When an O vacancy plus N close to the interface between SiO<sub>2</sub> and a polar face of Al<sub>0.25</sub>Ga<sub>0.75</sub>N (1.0 Å into a-SiO<sub>2</sub> from interface 1, where SiO<sub>2</sub> meets the metal-polar (0001) face of Al<sub>0.25</sub>Ga<sub>0.75</sub>N) is calculated with HSE06 (remark: one site in one model; this method missed its lab check), the trap energy E<sub>T</sub> − E<sub>V</sub> for the +2/+1 transition, with respect to the Al<sub>0.25</sub>Ga<sub>0.75</sub>N valence band is 0.63 eV, the trap energy E<sub>T</sub> − E<sub>V</sub> for the +1/0 transition, with respect to the Al<sub>0.25</sub>Ga<sub>0.75</sub>N valence band is 1.67 eV and the trap energy E<sub>T</sub> − E<sub>V</sub> for the 0/-1 transition, with respect to the Al<sub>0.25</sub>Ga<sub>0.75</sub>N valence band is 2.64 eV.